At the HSE06 level, a (1 0 0)-oriented surface of Mn4OF6 in P4_2/nmc, #137 (terminated by 2 F over 2 Mn, from the bulk band edges) shows a CBM depth below vacuum of 2.0 eV.
At the HSE06 level, the (001) surface of In2O(PO4) in P-1 (ending in O over In, from the bulk band edges) shows a CBM depth below vacuum of 3.5 eV.
At the r²SCAN level, a (1 0 0)-oriented surface of Ba3Al4O9 in P-1, #2 (terminated by BaO over Ba, from the bulk band edges) shows a CBM depth below vacuum of 0.5 eV.
At the HSE06 level, a (1 0 0)-oriented surface of Sc4O4S3 in Amm2, #38 (terminated by half a layer of ScOS over ScO, from the bulk band edges) shows a CBM depth below vacuum of 3.0 eV.
At the HSE06 level, a (1 1 0)-oriented surface of ZnSnSbP in Cc, #9 (terminated by half a layer of Sb over Zn, from the bulk band edges) shows a CBM depth below vacuum of 3.8 eV.
According to HSE06, a (1 1 0)-oriented surface of AgNbO(SeO3)2 in Cmcm, #63 (terminated by O over half a layer of Ag, Se and 3 O, from the bulk band edges) has a CBM depth below vacuum of 4.0 eV.
At the r²SCAN level, the (110) surface of Tm2O3 in Ia-3 (ending in TmO2 over O, 2 Tm, O, TmO2, Tm, 3 O, 2 Tm, 3 O, Tm, TmO2, O, 2 Tm, O, TmO2, Tm and 3 O, from the bulk band edges) (remark: 4f levels left out) shows a CBM depth below vacuum of 0.8 eV.
According to HSE06, a (0 0 1)-oriented surface of Ba4Hf3S10 in I4/mmm, #139 (terminated by S over Ba, from the bulk band edges) has a CBM depth below vacuum of 3.3 eV.
At the HSE06 level, a (1 0 0)-oriented surface of Sr3NF3 in Pm-3m, #221 (terminated by Sr2NF over SrF2, from the bulk band edges) shows a CBM depth below vacuum of 0.3 eV.
At the r²SCAN level, the (100) surface of Sc2MoO6 in P42/mnm (ending in O over 2 O, from the bulk band edges) shows a CBM depth below vacuum of 5.6 eV.
At the HSE06 level, a (1 0 0)-oriented surface of Hf3SiO8 in P-43m, #215 (terminated by 2 O over HfSi, from the bulk band edges) shows a CBM depth below vacuum of 2.8 eV.
According to HSE06, the (110) surface of MgMnSi2O6 in C2/c (ending in O over Mn, from the bulk band edges) has a CBM depth below vacuum of 2.6 eV.
According to HSE06, a (1 1 -1)-oriented surface of LuCu2O4 in C2/c, #15 (terminated by O over LuO, from the bulk band edges) has a CBM depth below vacuum of 4.7 eV.
According to HSE06, a (0 0 1)-oriented surface of KNOF2 in Pnma, #62 (terminated by O over K, from the bulk band edges) has a CBM depth below vacuum of 2.5 eV.
According to HSE06, a (-2 1 2)-oriented surface of Ge7Si25 in P1, #1 (terminated by Ge2Si14 over Ge5Si11, from the bulk band edges) has a CBM depth below vacuum of 4.1 eV.
According to r²SCAN, a (11-20)-oriented surface of Nd3CuSnS7 in P6_3, #173 (terminated by Nd over half a layer of Nd and 2 S, from the bulk band edges) (remark: 4f levels left out) has a CBM depth below vacuum of 2.1 eV.
At the r²SCAN level, the (100) surface of KPrF4 in Pnma (ending in half a plane of F over 2 F and F, from the bulk band edges) (remark: 4f levels left out) shows a CBM depth below vacuum of 0.3 eV.
According to HSE06, a (1 1 0)-oriented surface of caesium hexachlorogermanate in Fm-3m, #225 (terminated by 2 Cl over Cs2GeCl2, from the bulk band edges) has a CBM depth below vacuum of 4.5 eV.
According to HSE06, a (0 1 0)-oriented surface of InAlS3 in Cmc2_1, #36 (terminated by S over S and Al, from the bulk band edges) has a CBM depth below vacuum of 4.5 eV.
At the HSE06 level, a (0 1 0)-oriented surface of Sc2V2O7 in P-1, #2 (terminated by O over O, Sc, V, O and O, from the bulk band edges) shows a CBM depth below vacuum of 3.2 eV.
According to HSE06, a (0 1 0)-oriented surface of Eu2PdH4 in Pnma, #62 (terminated by H over Eu2PdH2, from the bulk band edges) has a CBM depth below vacuum of 1.9 eV.
At the HSE06 level, a (1 1 0)-oriented surface of Rb2In3 in I4/mmm, #139 (terminated by half a layer of Rb over In, from the bulk band edges) shows a CBM depth below vacuum of 2.2 eV.
According to HSE06, the (100) surface of strontianite (SrCO3) in Pnma (ending in CO3 over 2 Sr, from the bulk band edges) has a CBM depth below vacuum of 0.8 eV.
According to r²SCAN, a (0 0 1)-oriented surface of Sr2InTaO6 in P2_1/c, #14 (terminated by O over 2 Sr, from the bulk band edges) has a CBM depth below vacuum of -0.3 eV.